First-principles data

compound & symmetry & method & result \\
\hline
Hf$_{2}$Co$_{2}$Pt & P4/mbm & r²SCAN & resistivity times mean free path along worst axis 14.2 ×10⁻¹⁶ Ω m²; spin polarisation of current 18 % \\
In$_{2}$Ga$_{4}$Al & Cmmm & r²SCAN & resistivity times mean free path along worst axis 9.16 ×10⁻¹⁶ Ω m² \\
CaAgIn$_{6}$ & Cmmm & r²SCAN & resistivity times mean free path along worst axis 14.7 ×10⁻¹⁶ Ω m² \\
CrPt$_{9}$Ga$_{2}$ & P4/mmm & r²SCAN & resistivity times mean free path along worst axis 17.0 ×10⁻¹⁶ Ω m²; spin polarisation of current -20 % \\
BaPt2Au & R-3m & r²SCAN & resistivity times mean free path along worst axis 82.5 ×10⁻¹⁶ Ω m² \\
Sc$_{4}$Ta$_{2}$In$_{3}$N$_{3}$ & C2/c & r²SCAN & resistivity times mean free path along worst axis 132 ×10⁻¹⁶ Ω m² \\
TiPt5 & Cmmm & r²SCAN & resistivity times mean free path along worst axis 14.5 ×10⁻¹⁶ Ω m² \\
CsCoOsP$_{2}$ & I$\bar{4}$m2 & r²SCAN & resistivity times mean free path along worst axis 303 ×10⁻¹⁶ Ω m² \\
LaPtAs & I41md & r²SCAN & resistivity times mean free path along worst axis 82.1 ×10⁻¹⁶ Ω m² \\
TaFeB$_{4}$ & P6/mmm & r²SCAN & resistivity times mean free path along worst axis 26.5 ×10⁻¹⁶ Ω m² \\
Sc$_{3}$Ni$_{2}$Si$_{3}$ & Cmcm & r²SCAN & resistivity times mean free path along worst axis 45.9 ×10⁻¹⁶ Ω m² \\
Mg2Pd5ZnB2 & P4/mbm & r²SCAN & resistivity times mean free path along worst axis 19.6 ×10⁻¹⁶ Ω m² \\